DFT results

compound	symmetry	theory	remark	heat of formation [eV atom⁻¹]
InSc4N5	R-3m	PBEsol	-	-1.62
Ta₂WZrSe₈	P-6m2	vdW-DF3-opt1	doubtful: it includes the strain energy of another functional's geometry	-0.82
C₁₂H₈AgN₅O₃	C2	r2SCAN+D3(BJ)	-	-0.01
CoW	Pm-3m	r²SCAN	not the ground state; doubtful	0.24